Nb3Se2S4 (P1), sheet, 2 layers; PBE; DOS near E$_F$ (about ±0.2 eV): 0.839 states/eV per atom
(110) B1 lanthanum monoselenide surface, 12.8 Å film; PBEsol; DOS near E$_F$ (about ±0.2 eV): 0.531 states/eV per atom
(100) Mo4 Re1 surface (No. 12), 6.4 Å film; PBEsol; DOS near E$_F$ (about ±0.2 eV): 1.241 states/eV per atom
(110) Heusler TiRu$_2$Al surface (No. 225), 17.0 Å film; LDA; DOS near E$_F$ (about ±0.2 eV): 0.754 states/eV per atom
(010) N3 Nb2 Ti1 surface (No. 63), 15.3 Å film; r2SCAN; DOS near E$_F$ (about ±0.2 eV): 0.405 states/eV per atom
(11-20) beta-nickel(II) sulfide surface, 14.1 Å film; optB86b-vdW; DOS near E$_F$ (about ±0.2 eV): 0.422 states/eV per atom
(110) L10 iron palladium surface, 3.8 Å film; PBE; DOS near E$_F$ (about ±0.2 eV): 1.059 states/eV per atom; spin polarisation near the Fermi level: -66.86 %; maximum local spin moment: 3.078 Bohr magnetons
GaAlNAs (R3m); LDA; DOS near E$_F$ (about ±0.2 eV): 0.158 states/eV per atom; Fermi velocity averaged over the Fermi surface: 5.137 10⁵ m/s
(010) H1 Ta1 V1 surface (No. 8), 4.8 Å film; PBEsol; DOS near E$_F$ (about ±0.2 eV): 1.034 states/eV per atom
(010) Co4 Hf1 Si4 Zr1 surface (No. 12), 3.7 Å film; PBE; DOS near E$_F$ (about ±0.2 eV): 0.899 states/eV per atom
Br1 C1 Y1 (No. 12), sheet, 1 layer; optB86b-vdW; DOS near E$_F$ (about ±0.2 eV): 0.268 states/eV per atom
D0a TaNi$_3$; PBEsol; DOS near E$_F$ (about ±0.2 eV): 0.616 states/eV per atom